{"compound": "Ti4GaC2Se", "space_group": "P-6m2", "system": "vanadium atom occupying a Ti lattice site (site 2 of 2), 1 in every 16 substituted", "method": "r2SCAN", "unit-cell parameter a [Å]": 3.161, "lattice parameter c [Å]": 12.41, "doped-site bond distance d_avg, averaged over the 3 nearest neighbours [Å]": 2.061, "change in average atomic volume [%]": -0.940}
{"compound": "PdPt2Sb2 (palladium platinum antimonide)", "space_group": "R-3m", "system": "In atom occupying a Sb lattice site (InSb), 1 in every 14 substituted", "method": "r2SCAN", "unit-cell parameter a [Å]": 4.022, "lattice parameter c [Å]": 21.34, "doped-site bond distance d_avg, averaged over the 6 nearest neighbours [Å]": 2.744, "change in average atomic volume [%]": -0.086}
{"compound": "GaAl5P3Sb3", "space_group": "Pmm2", "system": "N atom occupying a P lattice site (NP) (site 2 of 2), 1 in every 6 substituted", "method": "r2SCAN", "unit-cell parameter a [Å]": 4.034, "unit-cell edge length b [Å]": 12.30, "lattice parameter c [Å]": 5.621, "doped-site bond distance d_avg, averaged over the 4 nearest neighbours [Å]": 2.018, "change in average atomic volume [%]": -5.270}
{"compound": "Ba2MgZn3Ga4", "space_group": "C222", "system": "Co substituting for Zn (5-fold site), 1 in 9", "method": "r2SCAN", "unit-cell parameter a [Å]": 6.412, "unit-cell edge length b [Å]": 6.409, "lattice parameter c [Å]": 11.03, "doped-site bond distance d_avg, averaged over the 5 nearest neighbours [Å]": 2.410, "change in average atomic volume [%]": -1.055}
{"compound": "NbWGe4 (niobium tungsten germanide)", "space_group": "C2/m", "method": "r2SCAN", "unit-cell parameter a [Å]": 8.974, "unit-cell edge length b [Å]": 3.354, "lattice parameter c [Å]": 6.705, "mass per unit volume [g/cm^3]": 10.06, "mean nearest-neighbor separation [Å]": 2.716, "β (conventional cell) [deg]": 111.9}
{"compound": "Al7P6Sb", "space_group": "R3", "system": "Si atom occupying a P lattice site (SiP) (site 2 of 2), 1 in every 24 substituted", "method": "r2SCAN", "unit-cell parameter a [Å]": 10.41, "lattice parameter c [Å]": 9.685, "doped-site bond distance d_avg, averaged over the 4 nearest neighbours [Å]": 2.434, "change in average atomic volume [%]": 0.459}
{"compound": "UFe2B6 (uranium iron boride)", "space_group": "Immm", "system": "Ni atom occupying a Fe lattice site (NiFe), x_Ni = 25%", "method": "PBEsol", "unit-cell parameter a [Å]": 3.088, "unit-cell edge length b [Å]": 6.053, "lattice parameter c [Å]": 8.184, "doped-site bond distance d_avg, averaged over the 10 nearest neighbours [Å]": 2.150, "change in average atomic volume [%]": 0.527}
{"compound": "Sc3CuO (scandium copper oxide)", "space_group": "Cmcm", "method": "r2SCAN", "unit-cell parameter a [Å]": 3.288, "unit-cell edge length b [Å]": 11.28, "lattice parameter c [Å]": 8.657, "mass per unit volume [g/cm^3]": 4.435, "mean nearest-neighbor separation [Å]": 2.344, "shortest nearest-neighbor distance [Å]": 2.254}
{"compound": "In2SiO5", "space_group": "P-1", "system": "Mg atom occupying an In lattice site (MgIn) (site 4 of 4), 1 in every 8 substituted", "method": "r2SCAN", "unit-cell parameter a [Å]": 6.248, "unit-cell edge length b [Å]": 7.647, "lattice parameter c [Å]": 8.621, "doped-site bond distance d_avg, averaged over the 6 nearest neighbours [Å]": 2.122, "change in average atomic volume [%]": -1.178}
{"compound": "SnSi2Ge3", "space_group": "Pmm2", "system": "Al substituting for Sn (site 2 of 2), 1 in 8", "method": "r2SCAN", "unit-cell parameter a [Å]": 4.037, "unit-cell edge length b [Å]": 4.034, "lattice parameter c [Å]": 17.31, "doped-site bond distance d_avg, averaged over the 4 nearest neighbours [Å]": 2.458, "change in average atomic volume [%]": -0.807}
{"compound": "Zr2Ti3Si4", "space_group": "P21/c", "method": "r2SCAN", "unit-cell parameter a [Å]": 6.827, "unit-cell edge length b [Å]": 6.816, "lattice parameter c [Å]": 6.636, "mass per unit volume [g/cm^3]": 4.987, "mean nearest-neighbor separation [Å]": 2.540, "β (conventional cell) [deg]": 109.0}
{"compound": "Mg3HgSe4 (magnesium mercury selenide)", "space_group": "Pmn2_1", "system": "Bi atom occupying a Hg lattice site (BiHg), 1 in every 4 substituted", "method": "HSE06", "unit-cell parameter a [Å]": 8.555, "unit-cell edge length b [Å]": 7.422, "lattice parameter c [Å]": 6.967, "doped-site bond distance d_avg, averaged over the 4 nearest neighbours [Å]": 2.958, "change in average atomic volume [%]": 1.989}